[r2SCAN] SrNa2SiSSe3 in Cm: conduction-band effective mass = 0.49 m_0
[MGGAC] Al₅As₄Sb in I4̄ (remark: doubtful): conduction-band effective mass = 0.33 m_0
[PBEsol] MgCuP in F4̄3m (remark: doubtful): conduction-band effective mass = 0.10 m_0
[PBEsol] SrSnS₃ in R3̄c: conduction-band effective mass = 0.53 m_0
[r2SCAN] CoNbO3 in R-3 (remark: not the ground state): conduction-band effective mass = 2.62 m_0
[BEEF-vdW] Pb2Nb2O7 in Cmc21: conduction-band effective mass = 1.40 m_0
[mTASK] Fr₂NaInF₆ in Fm3̄m: conduction-band effective mass = 0.79 m_0
[r2SCAN] Hf₂SnGeO₈ in Cmmm: conduction-band effective mass = 0.37 m_0
[HSE06] Ba₂OPo in P4/nmm: conduction-band effective mass = 0.35 m_0
[PBEsol+D3(BJ)] InPO₄ (indium orthophosphate) in Cmmm: conduction-band effective mass = 0.25 m_0
[PBEsol] CsAgS in P4/nmm: conduction-band effective mass = 0.22 m_0
[HSE06] Mg3HgS2SeTe in Cm: conduction-band effective mass = 0.19 m_0
[OFR2] MgCd2ZnS4 in Pm: conduction-band effective mass = 0.19 m_0
[LDA] KLaIn2I5Cl in P1 (remark: doubtful): conduction-band effective mass = 1.66 m_0
[PBEsol] LaYO₂Te in I4mm: conduction-band effective mass = 5.10 m_0
[r2SCAN] CdMg₂Se₂Te in Cmc2₁: conduction-band effective mass = 0.19 m_0